Simulation summary

Q: What does r2SCAN molecular dynamics give for the recoil ejection of Hf from the surface of reconstructed clean monoclinic HfO2(001) after replacing O with S at a density of 2.8 per nm² (kick along the outward normal to the Hf atom, which has 4 Hf-O and 2 Hf-S bonds to the surface and lies 1.16 Å below the highest atom, 1.06 nm² cell at 0 K, one trajectory after a recoil of 16.98 eV, the departing fragment being the kicked atoms with any ligands that hung on them, less any that have broken away)?
A: The perpendicular kinetic energy of the ejecting fragment, t = 117.97 fs is 2.59 eV, the perpendicular kinetic energy of the ejecting fragment, t = 154.83 fs is 1.35 eV, the perpendicular kinetic energy of the ejecting fragment, t = 209.59 fs is 0.57 eV, the perpendicular kinetic energy of the ejecting fragment, t = 270.78 fs is 0.72 eV and the perpendicular kinetic energy of the ejecting fragment, t = 321.13 fs is 1.00 eV.